{"compound": "wurtzite aluminium nitride", "system": "vacancy–B defect pair (Vac_{N}–B_{Al}), most stable configuration of each charge state", "method": "r2SCAN meta-GGA", "remark": "not checked against measurements", "defect relaxation volume in charge state -1 at E_F = E_VBM [Å3]": -3.0, "Ω_rel for q = -1 with E_F at the conduction-band minimum [Å3]": -9.7, "dΔE_f/dε for (001) in-plane biaxial strain (positive in tension), q = -1, ε_F = 0 at the VBM [meV/%]": -91, "strain derivative of the defect formation energy for uniaxial stress along [100] (tensile strain positive), charge state -1, E_F at the VBM, minimum over defect orientations [meV/%]": -56, "maximum strain derivative of the defect formation energy over orientations, uniaxial tension along [100], charge state -1, Fermi level at the VBM [meV/%]": -18}
{"compound": "o-hafnium dioxide", "space_group": "#29", "system": "H–Mg defect pair (H_{i}–Mg_{Hf}), most stable configuration of each charge state", "method": "r2SCAN meta-GGA", "remark": "not checked against measurements", "defect relaxation volume in charge state -1 at E_F = E_VBM [Å3]": 1.9, "Ω_rel for q = -1 with E_F at the conduction-band minimum [Å3]": 0.2, "dΔE_f/dε for (001) in-plane biaxial strain (positive in tension), q = -1, ε_F = 0 at the VBM [meV/%]": -7, "∂E_form/∂ε for [100] uniaxial loading with free lateral relaxation, tensile strain positive, charge -1, Fermi energy at the VBM [meV/%]": 13}